C<sub>16</sub>H<sub>12</sub>CdO<sub>5</sub> (P2/c, No. 13) by r2SCAN + spin-orbit coupling → r2SCAN band gap with spin-orbit coupling 1.95 eV
RbCuZrTeSe2 (Cmcm) by r2SCAN + spin-orbit coupling → r2SCAN band gap with spin-orbit coupling 0.00 eV
SrPb3S4 (Cmmm) by r2SCAN + spin-orbit coupling → r2SCAN band gap with spin-orbit coupling 0.33 eV
HfCu<sub>4</sub>Se<sub>4</sub> (I-42m, No. 121) by r2SCAN + spin-orbit coupling → r2SCAN band gap with spin-orbit coupling 1.54 eV
TlLiF<sub>4</sub> (I4<sub>1</sub>/a, No. 88) by r2SCAN + spin-orbit coupling → r2SCAN band gap with spin-orbit coupling 3.42 eV
InTlPo<sub>2</sub> (I4/mcm, No. 140) by r2SCAN + spin-orbit coupling → r2SCAN band gap with spin-orbit coupling 0.16 eV
C<sub>18</sub>H<sub>14</sub>N<sub>2</sub>O<sub>4</sub>S (P-1, No. 2) by r2SCAN + spin-orbit coupling → r2SCAN band gap with spin-orbit coupling 3.21 eV
tungstia (P-42<sub>1</sub>m, No. 113) by r2SCAN + spin-orbit coupling → r2SCAN band gap with spin-orbit coupling 1.56 eV [measured: WO3 (P21/c): band gap = 2.6 eV (bulk)]
C<sub>12</sub>H<sub>12</sub>ClN<sub>3</sub>O<sub>5</sub> (P-1, No. 2) by r2SCAN + spin-orbit coupling → r2SCAN band gap with spin-orbit coupling 2.12 eV
ThLi<sub>2</sub>P<sub>2</sub> (P-3m1, No. 164) by r2SCAN + spin-orbit coupling → r2SCAN band gap with spin-orbit coupling 1.50 eV
CsSeO3F (P21/c) by r2SCAN + spin-orbit coupling → r2SCAN band gap with spin-orbit coupling 4.50 eV
ordered Rb<sub>0.5</sub>Li<sub>0.5</sub>YO<sub>2</sub> (Cmcm, No. 63) by r2SCAN + spin-orbit coupling → r2SCAN band gap with spin-orbit coupling 4.15 eV